Computed values

According to a mean-field microkinetic model on r2SCAN+rVV10//rev-vdW-DF2 (worse than guessing on published processes), thermal ALD of Ru on Ru(0001) from Ru(CH2CHCH2)2(cod), then O2, then H2 (doses: 10 Pa for 2 s then 100 Pa for 10 s then 100 Pa for 10 s, with 5 s purges, cod: 1,5-cyclooctadiene) (remark: this model missed its lab check; the model has no sink for the precursor's carbon, so any that stays limits growth; no growth of Ru, with solid RuO2 favoured; that may be false, as this functional puts deposition too far uphill) has a net growth per cycle of ruthenium at a deposition temperature of 100 °C of 0.00 atoms/nm².
At the a mean-field microkinetic model on r2SCAN+rVV10//rev-vdW-DF2 (worse than guessing on published processes) level, thermal ALD of RuSi using RuCl4 followed by SiH4 and then H2 on Ru/Si-terminated CsCl-type RuSi(110) (doses: 10 Pa for 2 s then 100 Pa for 10 s then 100 Pa for 10 s, with 5 s purges) (remark: this model missed its lab check; growth from the precursor alone may be false; some by-products' volatility is assumed; the precursor may be bound too weakly, as this method favours another spin; self-limited growth, off the film's composition) shows a net growth per cycle of ruthenium at a deposition temperature of 100 °C of 3.8 atoms/nm², a net growth per cycle of silicon at a deposition temperature of 100 °C of 5.6 atoms/nm², a net growth per cycle of ruthenium at a deposition temperature of 200 °C of 7.9 atoms/nm² and a net growth per cycle of silicon at a deposition temperature of 200 °C of 12 atoms/nm².